First-principles data

Crystal & Space group & Case & Theory & Remark & Result \\
\hline
vacancy-compensated Ca-doped Pca2₁ HfO$_{2}$, Ca on 6.25% of cation sites and vacancies on 3.12% of O sites & - & coherently strained (001) film, 0% biaxial, disorder represented by one Hf$_{30}$Ca$_{2}$O$_{62}$ quasirandom cell, single ferroelectric domain, 1-axis long, 3-axis parallel to the fluorite-referenced polarization & PBEsol & not checked against measurements & effective thin-film piezoelectric coefficient d$_{33}$,f (substrate-clamped, along the surface normal) -3.00 pm/V \\
an isolated pair of neutral S and Ti atoms & - & lowest electronic state found, spin-unrestricted & scalar-relativistic MP2 & unlike r2SCAN's & net number of unpaired electrons at 0.8 Å 0.00; net number of unpaired electrons at 1.1 Å 0.00; net number of unpaired electrons at 1.2 Å 2; net number of unpaired electrons at 1.3 Å 0.00; net number of unpaired electrons at 1.4 Å 0.00; net number of unpaired electrons at 1.5 Å 0.00 \\
In-Ga-Zn oxide (amorphous, 1:2:1 metal atomic ratio) & - & O atom (neighbours In at 2.07 Å (which has 6 O), In at 2.09 Å (6 O), In at 2.12 Å (5 O)), non-defective cell, melt-quench realization 1, spectrum broadened by 1 eV, photon energies calibrated using the experimental ZnO peak & r2SCAN with a full core hole & such values missed their lab check; a learned potential made the glass & photon energy at which the O K-edge absorption cross section first reaches 0.25 Mb 531.59 eV; normalized first moment of the O K-edge XAS spectrum over 528–548 eV 538.31 eV; oxygen K-edge absorption peak energy (1st of 3 peaks) 533.7 eV; O K-edge absorption peak energy (2nd of 3 peaks) 536.8 eV; position of the 3rd of 3 oxygen K-edge X-ray absorption peaks 547.1 eV \\
In-Ga-Zn oxide (amorphous, 4:2:3 metal atomic ratio) & - & O atom (bonded to 3 In and 1 Ga; 2.78 Å from the defect) at interstitial H (charge -1; as a hydroxyl; nearest metals Zn at 2.4 Å, Ga at 2.5 Å, Zn at 3.0 Å, In at 3.2 Å and Ga at 3.3 Å) & LAK on r2SCAN geometries & such values missed their lab check; a learned potential made the glass; it may ionize in a larger cell; metals trap two of the electrons, and in HSE06 such forms are almost never as stable as charge +1; includes a lasting rearrangement of the glass & ¹⁷O quadrupolar coupling constant C_Q -2.67 MHz \\
dissociation of aqueous [Ru(C$_{6}$H$_{5}$N$_{3}$)(H$_{2}$O)$_{5}$]²⁺ into [Ru(C$_{6}$H$_{4}$N$_{3}$)(H$_{2}$O)$_{5}$]⁺ and H⁺ & - & ligand, in any protonation state: benzotriazole & LC-ωPBE-D3(BJ)/SMD//B3LYP-D4 with no outer waters and a literature proton hydration energy & the same calculation in ωB97M-V/SMD missed its lab check; the method's mean absolute error on like measurements is 4.1 log units & −log K$_{a}$ at 25 °C 5.9 \\
hydroxyl-covered monoclinic ZrO$_{2}$($\bar{1}$11) with a bridging OH density of 4.5 × 10¹⁴ cm⁻² & - & surface Zr atom (bonded to 6 O, and to O of the adsorbate; 1.6 Å below the adsorbate-free surface's top heavy atom) beside reacted MeSO3H (split into CH3O3S (on Zr) and H (on O)), surface coverage 0.75 nm⁻² & r2SCAN+rVV10 & other products may be lower & shortest Zr-O bond distance 2.03 Å; longest Zr–O bond length 2.30 Å; bond length between surface Zr and adsorbate O 2.36 Å \\
bare RuAl(110) & - & Br atom (bonded to 2 Ru of the surface; one of 2 alike) of reacted Br2 (split into 2 × Br (on Ru)), coverage 1.00 per nm² & r2SCAN on r2SCAN+rVV10 geometries & other products may be lower & initial-state Bader charge of Br (no core hole) -0.42 e; Bader charge on Br in the core-hole state, including the charge of the hole 0.00 e; extra electrons in the adsorbate's Bader volumes with the core hole relative to the ground state (overestimate of charge transfer) 0.62 \\
gaseous PdCp⁺ & - & cation of: (cyclopentadienyl)palladium & ωB97M-V//ωB97X-D3(BJ) & - & 2S+1 (ground state) 3 \\
ZnInGaO4 & R3m & W on Ga's site, ordered model, charge +3, no free-carrier scattering, 1e20 defects/cm³, averaged over directions & PBEsol (partly with r2SCAN force constants) + T-matrix and Boltzmann transport & the same calculation in r2SCAN missed its lab check on dopants that give free carriers; the defect's scattering is probably a little low; the real, disordered material conducts heat much less well & LTC at 300 K with a 20 nm boundary MFP 4.22 W m⁻¹ K⁻¹; LTC at 300 K with a 100 nm boundary MFP 6.78 W m⁻¹ K⁻¹; LTC at 300 K with a 1000 nm boundary MFP 11.2 W m⁻¹ K⁻¹ \\
decomposition of adsorbed Ni(CO)$_{2}$ to adsorbed Ni(CO) and adsorbed CO on the Ni(111) surface & - & - & rev-vdW-DF2 & this method missed its lab check & reaction barrier measured from the adsorbed reactant 0.24 eV \\
rhodium aluminide (RhAl) & Pm$\bar{3}$m & substrate-free layer, 0.21 nm thick, parallel to the (110) plane, 1 monolayer & RPBE on rescaled r2SCAN geometries & not checked against measurements & energy ΔE above the bulk crystalline phase (T = 0 K) 1.451 eV/atom; excess energy normalized by the nominal surface area at 0 K 1.80 J m-2 \\
amorphous In-Ga mixed oxide with a molar In-to-Ga ratio of 1:2 & - & Ga atom (bonded to 4 O; to 5 O without the defect; 2.62 Å from the defect) at interstitial H (charge -1; as a hydroxyl; nearest metals Ga at 2.3 Å, Ga at 2.6 Å, Ga at 2.7 Å, In at 2.8 Å and Ga at 3.1 Å) & r2SCAN & such values missed their lab check; a learned potential made the glass; metals trap two of the electrons, and in HSE06 such forms are almost never as stable as charge +1; includes a lasting rearrangement of the glass & C_Q (e²qQ/h) of ⁷¹Ga 33.7 MHz; electric field gradient asymmetry parameter 0.20 \\